DFT results

## TaI₂ adsorbed on the Si-terminated TaSi₂(101̄2) surface
rev-vdW-DF2 results
remark: the surface itself rearranges
shortest bond from adsorbate Ta to surface Si: 2.49 Å
shortest bond from adsorbate Ta to surface Ta: 2.84 Å
shortest bond from adsorbate I to surface Ta: 2.97 Å
longest Ta-I bond length within the adsorbate: 2.85 Å

## TaCl₅ on an unpassivated Si(100) wafer surface, p(2×2) with buckled dimers, adsorbed as the whole molecule, 0.85 per square nanometre
r2SCAN+rVV10 results
remark: partly dissociated, with a bond stretched by over 18%; at best metastable, as a reacted form is lower in r2SCAN+rVV10
shortest bond from adsorbate Ta to surface Si: 2.64 Å
shortest bond from adsorbate Cl to surface Si: 2.25 Å
largest change in Ta-Cl bond length on adsorption: 0.409 Å